We ran DFT-PBEsol on Ca2O4V (I4/mmm) and found that its incompressibility is 162 GPa.
We ran DFT-PBEsol on InO8P2Sb (C2/m) and found that its enthalpy of formation is -1.86 eV/atom.
We ran PET-OMat-S (machine-learned potential) on C5MoTa3V (Cm) and found that its lowest q = 0 optical phonon frequency ν_opt (minus sign if imaginary) is 51.14 cm^-1.
When BiO4Sc (Cmmm) (+1% biaxial strain in the (010) plane) is calculated with MN12-SX, the optical absorption threshold at 10 per micron is 3.284 eV, the power reflection coefficient at 589 nm is 15.39 %, the refractive index at 589 nm is 2.291, the k (589 nm) is 0.002, the refractive index at 193 nm is 2.179 and the k (193 nm) is 0.548.